First-principles data

intermetallic Mg$_{2}$TiPd$_{9}$ in P4/mmm | r2SCAN meta-GGA | length of lattice vector a 3.916 Å | c 11.78 Å
BaLaAgS3 in Cmcm, Cl substituting for S (5-fold site), 1 in 18 | r2SCAN meta-GGA | length of lattice vector a 4.254 Å | unit-cell edge length b 13.85 Å | c 10.81 Å | average distance from the dopant site to its nearest neighbor 2.760 Å | ΔV$_{atom}$/V$_{atom}$ 0.360 %
Sr2Cu3O5 in Cmmm, Lu substituting for Sr, 1 in 8 | r2SCAN meta-GGA | length of lattice vector a 3.906 Å | unit-cell edge length b 19.40 Å | c 3.404 Å | average nearest-neighbor distance at the 8-coordinate dopant site 2.411 Å | ΔV$_{atom}$/V$_{atom}$ -1.880 %
CuIn$_{2}$Se$_{3}$Cl in P1 | r2SCAN meta-GGA | length of lattice vector a 5.706 Å | unit-cell edge length b 5.901 Å | c 7.023 Å
AgIn$_{3}$P$_{2}$Te$_{2}$ in P$\bar{4}$m2, Ge atom occupying a P lattice site (Ge$_{P}$), 1 in 8 | r2SCAN meta-GGA | length of lattice vector a 4.321 Å | c 12.76 Å | average nearest-neighbor distance at the 4-coordinate dopant site 2.596 Å | ΔV$_{atom}$/V$_{atom}$ 0.484 %
rhodium aluminum germanide Rh$_{2}$Al$_{2}$Ge in C2/m | r2SCAN meta-GGA | length of lattice vector a 7.168 Å | unit-cell edge length b 4.137 Å | c 5.171 Å | crystallographic density D$_{x}$ 7.199 g/cc | nearest-neighbor distance averaged over all atoms 2.505 Å | average bond length from Al to its 11 closest atoms 2.772 Å
indium gallium phosphide InGa$_{6}$P$_{7}$ in R3 | r2SCAN meta-GGA | length of lattice vector a 10.31 Å | c 9.554 Å
PbRu2ZrO6 in R3 | r2SCAN meta-GGA | length of lattice vector a 5.489 Å | c 14.05 Å